DFT results

| crystal | space group | method | remark | ΔE_mix vs. Cmmm MnPt3O6 and Cmmm MnPd3O6 [meV per atom] |
|---|---|---|---|---|
| MnPd2PtO6 | Cmmm | AM05 | doubtful: it includes the strain energy of another functional's geometry | 6.632 |